First-principles data

formula, case, method, remark, result
"Zr(NMe2)4 adsorbed on chlorinated monoclinic HfO2(-111), with 2.3 terminal Cl and 6.9 bridging Cl per nm²", "intact molecule, surface coverage 0.76 nm^-2", r2SCAN+rVV10, not checked against measurements, adsorption energy (negative if bound) -0.76 eV
"AlMe2Cl adsorbed on GaN(10-10), with one NH2 on each top Ga and one H on each top N", "coverage 1.01 per nm², intact", ωB97M-V//r2SCAN+rVV10, "not checked against measurements; counts from the monomer, though the vapour can be largely dimers", adsorption energy (negative if bound) -1.99 eV
"iPrOH adsorbed on bare Si(100), with buckled dimers (p(2×2))", "intact molecule, surface coverage 0.85 nm^-2", r2SCAN+rVV10, this method missed its lab check, adsorption energy (negative if bound) -1.41 eV
"SiMe2(NMe2)2 adsorbed on fluorinated β-Ga2O3(010), with 2.9 terminal F and 8.7 bridging F per nm²", "intact molecule, surface coverage 0.73 nm^-2", r2SCAN+rVV10, "not checked against measurements; the surface is metastable, as it has a lower form", adsorption energy (negative if bound) -2.47 eV
"Mo(NtBu)2(NMe2)2 adsorbed on hydroxylated monoclinic ZrO2(-111), with 4.5 bridging OH per nm²", "intact molecule, surface coverage 0.56 nm^-2", rev-vdW-DF2//r2SCAN+rVV10, not checked against measurements; a bond of the surface opens, adsorption energy (negative if bound) -1.59 eV
"HNEt2 adsorbed on hydroxylated α-Al2O3(0001), with 15.3 bridging OH per nm²", "coverage 0.73 per nm², intact", rev-vdW-DF2//r2SCAN+rVV10, not checked against measurements, adsorption energy (negative if bound) -0.66 eV
CH3CH2CH2CH3 adsorbed on Si-terminated Mo3Si(110), -, r2SCAN+rVV10//rev-vdW-DF2, the same calculation in rev-vdW-DF2 missed its lab check, adsorption energy E_ads (negative = bound) -0.44 eV; ΔE_form (ref. CH4(g) and H2(g)) 1.78 eV
MoO2Br2 adsorbed on Mo(321) precovered with 10.8 H per nm², 1.11 nm² cell, r2SCAN+rVV10//rev-vdW-DF2, the same calculation in rev-vdW-DF2 missed its lab check on clean surfaces; it may split as it lands; a ligand has nearly left the adsorbed molecule, adsorption energy E_ads (negative = bound) -5.62 eV
"ring species cyclo[CH(SiI3)CHCHCHCH] adsorbed on Si-terminated PtSi(011), axes ordered b < a < c", -, RPBE//rev-vdW-DF2, the same calculation in rev-vdW-DF2 missed its lab check, "adsorption energy E_ads (negative = bound) -0.82 eV; E_f (vs. HI(g), SiH4(g), CH4(g), H2(g)) 4.05 eV"
SiBr3Cl surface species on tetragonal MoSi2(110) with Mo and Si in the outermost layer, -, r2SCAN+rVV10//rev-vdW-DF2, the same calculation in rev-vdW-DF2 missed its lab check, "adsorption energy E_ads (negative = bound) -2.31 eV; E_f (vs. HCl(g), SiH4(g), HBr(g), H2(g)) -5.48 eV"
adsorbed HfBr4 on bare Ru(0001), "intact molecule, surface coverage 0.99 nm^-2", rev-vdW-DF2, the same calculation in r2SCAN+rVV10 missed its lab check, adsorption energy (negative if bound) -3.24 eV
"SiMe3Cl adsorbed on fluorinated anatase TiO2(101), with 5.2 terminal F and 5.2 bridging F per nm²", "intact molecule, surface coverage 0.86 nm^-2", ωB97M-V//r2SCAN+rVV10, not checked against measurements, adsorption energy (negative if bound) -0.40 eV
atomic Cl adsorbed on β-Si3N4(0001) with 6.0 Cl and 6.0 NH per nm², coverage of 0.67 nm⁻², ωB97M-V//r2SCAN+rVV10, not checked against measurements, adsorption energy (negative if bound) -0.09 eV; E_ads (vs. ½ Cl2) 1.17 eV
XeF2 on a hydroxylated hexagonal La2O3(0001) slab with 10.0 surface OH per nm², "intact molecule, surface coverage 0.83 nm^-2", HSE06-D3//r2SCAN+rVV10, "not checked against measurements; one of several forms of this termination; the surface is metastable, as it has a lower form; at best metastable, as a reacted form is lower in r2SCAN+rVV10", adsorption energy (negative if bound) -0.48 eV
Rh(211) with adsorbed CHCOH, -, r2SCAN+rVV10//rev-vdW-DF2, the same calculation in rev-vdW-DF2 missed its lab check; the slab's lower magnetic state isn't used, "adsorption energy E_ads (negative = bound) -4.22 eV; formation energy relative to CH4(g), H2O(g) and H2(g) 1.77 eV"
NH3 adsorbed on bare In0.5Ga0.5As(110), "coverage 0.69 per nm², intact", RPA@PBEsol//r2SCAN+rVV10, this method missed its lab check; the alloy is an ordered stand-in, adsorption energy (negative if bound) -1.14 eV
"acetylacetone (enol) adsorbed on θ-TaN(0001), with a full layer of NH in the places of the next N", "coverage 1.12 per nm², intact", vdW-DF2, not checked against measurements; an idealized termination, adsorption energy (negative if bound) -0.55 eV
"InEt3 adsorbed on hydroxylated wurtzite ZnO(0001), with 5.6 bridging OH per nm²", "intact molecule, surface coverage 0.92 nm^-2", RPBE-D3//r2SCAN+rVV10, "not checked against measurements; the slab has an unscreened polarization field; at best metastable, as a reacted form is lower in r2SCAN+rVV10; a bond of the surface opens", adsorption energy (negative if bound) -1.83 eV
"MeOH adsorbed on Ge(100)-(2×1), with one OH and one H on each dimer, and every OH on the same side of the row", "coverage 0.78 per nm², intact", RPBE-D3//r2SCAN+rVV10, not checked against measurements, adsorption energy (negative if bound) -0.65 eV
"RuO4 on NH-terminated TiN(111), with 1 ML NH in the next-layer N sites", "intact molecule, surface coverage 1.08 nm^-2", rev-vdW-DF2, not checked against measurements; an idealized termination; a bond of the surface opens, adsorption energy (negative if bound) -2.09 eV
"HF adsorbed on silanol-terminated α-cristobalite SiO2(101), 4.9 single (non-geminal) silanols per nm²", "intact molecule, surface coverage 0.61 nm^-2", r2SCAN+rVV10, this method missed its lab check, adsorption energy (negative if bound) -0.72 eV
"RuCpEt(CO)2 adsorbed on 4H-SiC(0001), with one OH on each top Si atom", "intact molecule, surface coverage 1.02 nm^-2", r2SCAN+rVV10, not checked against measurements; an idealized termination, adsorption energy (negative if bound) -0.64 eV
adsorbed HCl on the Si-terminated (111) surface of CoSi2 at a preadsorbed Si coverage of 16.1 atoms nm⁻², cell cross-section 1.12 nm^2, r2SCAN+rVV10//rev-vdW-DF2, the same calculation in rev-vdW-DF2 missed its lab check on clean surfaces, adsorption energy E_ads (negative = bound) -0.20 eV; ΔΔE_ads vs. clean surface (positive = weaker binding) 0.02 eV
SiClF3 adsorbed on Ni/Si-terminated NiSi(010) (axes b < a < c), -, r2SCAN+rVV10//rev-vdW-DF2, the same calculation in rev-vdW-DF2 missed its lab check, "adsorption energy E_ads (negative = bound) -0.32 eV; E_f (vs. HF(g), SiH4(g), HCl(g), H2(g)) -5.30 eV"
Ni(iPr-dad)2 adsorbed on Al/Ni-terminated NiAl(110) precovered with 12.2 Al per nm², "1.64 nm² cell, iPr-dad: 1,4-diisopropyl-1,4-diazabutadiene", rev-vdW-DF2, this method missed its lab check on clean surfaces, adsorption energy E_ads (negative = bound) -1.19 eV
"AlMe2(OiPr) adsorbed on bare Si0.5Ge0.5(100), with buckled dimers (p(2×2))", "intact molecule, surface coverage 0.82 nm^-2", ωB97M-V//r2SCAN+rVV10, "the same calculation in r2SCAN+rVV10 missed its lab check; one random arrangement of the alloy; counts from the monomer, though the vapour can be largely dimers; at best metastable, as a reacted form is lower in r2SCAN+rVV10", adsorption energy (negative if bound) -2.81 eV
Si2H6* on Si-terminated TiSi(210) (cell axes b < c < a), -, r2SCAN+rVV10//rev-vdW-DF2, the same calculation in rev-vdW-DF2 missed its lab check; an adsorbate has partly split, adsorption energy E_ads (negative = bound) -2.00 eV; ΔE_form (ref. SiH4(g) and H2(g)) -1.87 eV
AlCl3 on AlN(0001) terminated by a 3:1 mix of OH and H2O on the top Al atoms, "intact molecule, surface coverage 1.00 nm^-2", RPBE-D3//r2SCAN+rVV10, "not checked against measurements; the slab has an unscreened polarization field; counts from the monomer, though the vapour can be largely dimers; the surface is metastable, as it has a lower form; a bond of the surface opens", adsorption energy (negative if bound) -2.29 eV
"AlMe2Cl adsorbed on diamond(100)-(2×1), with one H on each dimer atom", "intact molecule, surface coverage 0.99 nm^-2", r2SCAN+rVV10, "not checked against measurements; counts from the monomer, though the vapour can be largely dimers", adsorption energy (negative if bound) -0.46 eV
adsorbed O2 on bare Cu(100), "intact molecule, surface coverage 0.99 nm^-2", RPBE, the same calculation in r2SCAN+rVV10 missed its lab check, adsorption energy (negative if bound) -1.16 eV
"SiMe2(NMe2)2 adsorbed on hydroxylated rutile SnO2(110), with 4.7 terminal OH and 4.7 bridging OH per nm²", "intact molecule, surface coverage 0.78 nm^-2", rev-vdW-DF2//r2SCAN+rVV10, not checked against measurements; depends on the slab's thickness, adsorption energy (negative if bound) -0.72 eV